- amorphous InGaZnO4 generated with a cooling rate of 270 K/ps, Zn atom (with a share of the trapped electrons; neighbours O at 1.97, 2.26, 2.29 and 2.47 Å; nearest metal In at 2.60 Å; 1.82 Å from the defect) at an O vacancy (charge 0; the missing O was bonded to 2 In, 1 Ga and 1 Zn; nearest metals Zn at 1.8 Å, In at 1.9 Å, In at 2.7 Å, Ga at 3.3 Å and Ga at 3.5 Å): HSE06 on r2SCAN geometries (remark: such values missed their lab check; a learned potential made the glass; includes a lasting rearrangement of the glass) quadrupole coupling C_Q of ⁶⁷Zn -22.3 MHz, field-gradient asymmetry η 0.48